Computed values

[transition-state theory on rev-vdW-DF2//r2SCAN+rVV10] clean Si(001)-2×1, reaction SiCl4(g) → SiCl3* + Cl* (dissociative adsorption; the two halves go to the two atoms of one dimer) at whichever two nearby dimer atoms give the lowest path (bare Si and bare Si), 2.36 nm² cell (remark: r2SCAN+rVV10 missed its lab check on barriers): log10[k(800 °C)/s⁻¹], starting from the adsorbed state = 10.6, log10[k(1000 °C)/s⁻¹], starting from the adsorbed state = 10.8